First-principles data

tetragonal Sr4BiAsO in #107 by r2SCAN+rVV10 → specific isochoric heat capacity cv at T = 298 K 0.255 J/(g K)
monoclinic CsBa2Br5 in #14 by r2SCAN+rVV10 → specific isochoric heat capacity cv at T = 298 K 0.244 J/(g K)